DFT results

formula; case; functional; remark; result
α-cristobalite SiO2(101) with 4.9 single silanols per nm²; "surface O atom (bonded to H and Si, and to Ga of the adsorbate; donating an H bond to O; 0.1 Å below the adsorbate-free surface's top heavy atom) beside the adsorbed product of the step O-Ga(NMe2)2* + H → O-Ga(NMe2)(NMeCH2)* + H2 (earlier: Ga(NMe2)3 monomer binds at O-H and loses NMe2 as HNMe2), coverage 0.61 per nm²"; PBEsol ΔSCF on r2SCAN+rVV10 geometries; "its lab check passed, but had no case like this; the product may have lower forms"; "O 1s core ionization energy (relative to the vacuum level of the surface with no adsorbate, calibrated using one experimental peak) 539.53 eV; oxygen 1s core-electron binding energy shift (ΔCEBE) from the same level in the substrate 1.59 eV"
clean monoclinic HfO2(-111) slab; "surface O atom (bonded to 2 Hf, and to Si of the adsorbate; 0.1 Å above the adsorbate-free surface's top heavy atom) beside reacted SiMe2Cl2 (split into C2H6ClSi (on Hf and O) and Cl (on Hf)), coverage 0.76 per nm²"; r2SCAN ΔSCF on r2SCAN+rVV10 geometries; "its lab check passed, but had no case like this; other products may be lower"; "O 1s core ionization energy (relative to the vacuum level of the surface with no adsorbate, calibrated using one experimental peak) 536.54 eV; oxygen 1s core-electron binding energy shift (ΔCEBE) from the same level in the substrate 1.05 eV; initial-state contribution to the O 1s core-level shift relative to the substrate peak 0.36 eV; screening component of the substrate-referenced oxygen 1s binding-energy shift 0.69 eV"